When the reaction MoF2* + H* → MoF* + HF* on Si-terminated hexagonal MoSi2(10-11) is calculated with harmonic transition-state theory on optB88-vdW//rev-vdW-DF2 (remark: the same calculation in rev-vdW-DF2 missed its lab check on barriers; the saddle is only one stage's, and another may be higher; DFT didn't follow the whole path), the log10 of the forward rate constant in s⁻¹ (200 °C, per site at unit coverages) is -1.4, the log10 of the forward rate constant in s⁻¹ (300 °C, per site at unit coverages) is 1.3, the log10 of the forward rate constant in s⁻¹ (400 °C, per site at unit coverages) is 3.2 and the log10 of the backward rate constant in s⁻¹ (300 °C, per site at unit coverages) is 8.7.

When the SiClCH₃* → SiCH₃* + Cl* step on ruthenium/silicon-terminated CsCl-type RuSi(110) is calculated with harmonic transition-state theory on rev-vdW-DF2 (remark: this method missed its lab check on barriers), the log10 of the forward rate constant in s⁻¹ (200 °C) is 7.6, the log10 of the forward rate constant in s⁻¹ (300 °C) is 8.5, the log10 of the forward rate constant in s⁻¹ (400 °C) is 9.1 and the log10 of the backward rate constant in s⁻¹ (300 °C, per site at unit coverages) is 11.6.

When PF* dissociation into F* + P* over Si-terminated IrSi(011) (axis order b < a < c) is calculated with harmonic transition-state theory on RPBE//rev-vdW-DF2, the log10 of the forward rate constant in s⁻¹ (200 °C) is 10.0, the log10 of the forward rate constant in s⁻¹ (300 °C) is 10.5, the log10 of the forward rate constant in s⁻¹ (400 °C) is 10.8 and the log10 of the backward rate constant in s⁻¹ (300 °C, per site at unit coverages) is 2.5.

When Me-amd* + NH₃* → HMe-amd* + NH₂* on the Ir(111) surface (HMe-amd: N,N'-dimethylacetamidine, Me-amd: N,N'-dimethylacetamidinate) is calculated with harmonic transition-state theory on rev-vdW-DF2 (remark: this method missed its lab check on barriers), the log10 of the forward rate constant in s⁻¹ (200 °C, per site at unit coverages) is 3.0, the log10 of the forward rate constant in s⁻¹ (300 °C, per site at unit coverages) is 4.3, the log10 of the forward rate constant in s⁻¹ (400 °C, per site at unit coverages) is 5.2 and the log10 of the backward rate constant in s⁻¹ (300 °C, per site at unit coverages) is 10.7.

We ran harmonic transition-state theory on r²SCAN+rVV10//rev-vdW-DF2 on breakdown of CHC(CH)O already adsorbed on ruthenium (101̄5) into CHCO* and CH* (remark: the same calculation in rev-vdW-DF2 missed its lab check on barriers) and found that its log10 of the forward rate constant in s⁻¹ (200 °C) is 3.3, its log10 of the forward rate constant in s⁻¹ (300 °C) is 5.1, its log10 of the forward rate constant in s⁻¹ (400 °C) is 6.3 and its log10 of the backward rate constant in s⁻¹ (300 °C, per site at unit coverages) is -1.8.

When the reaction COH* → CO* + H* on Al/Rh-terminated RhAl(110) is calculated with harmonic transition-state theory on RPBE//rev-vdW-DF2, the log10 of the forward rate constant in s⁻¹ (200 °C) is 5.6, the log10 of the forward rate constant in s⁻¹ (300 °C) is 6.9, the log10 of the forward rate constant in s⁻¹ (400 °C) is 7.9 and the log10 of the backward rate constant in s⁻¹ (300 °C, per site at unit coverages) is -8.7.

We ran harmonic transition-state theory on RPBE//rev-vdW-DF2 on the reaction H2* → 2 H* on Al-terminated θ-CuAl2(001) precovered with 15.7 Al per nm² (1.46 nm² surface supercell) (remark: a stray imaginary mode, so a lower structure may lie near; the surface itself rearranges) and found that its log10 of the forward rate constant in s⁻¹ (200 °C) is 2.0, its log10 of the forward rate constant in s⁻¹ (300 °C) is 3.2 and its log10 of the forward rate constant in s⁻¹ (400 °C) is 4.1.

When the dissociation of Mo(acac)2* into Mo(acac)* and acac* on the Mo(321) surface (acac: acetylacetonate) is calculated with harmonic transition-state theory on rev-vdW-DF2 (remark: this method missed its lab check on barriers; an earlier saddle may be higher), the log10 of the forward rate constant in s⁻¹ (200 °C) is 9.8, the log10 of the forward rate constant in s⁻¹ (300 °C) is 10.7, the log10 of the forward rate constant in s⁻¹ (400 °C) is 11.3 and the log10 of the backward rate constant in s⁻¹ (300 °C, per site at unit coverages) is 3.4.